Te(tBu)2 adsorbed on α-cristobalite SiO2(101) with 4.9 single silanols per nm² (coverage 0.61 per nm², intact) was studied in rev-vdW-DF2//r2SCAN+rVV10 (remark: the same calculation in r2SCAN+rVV10 missed its lab check), where its adsorption energy (negative if bound) equals -0.74 eV.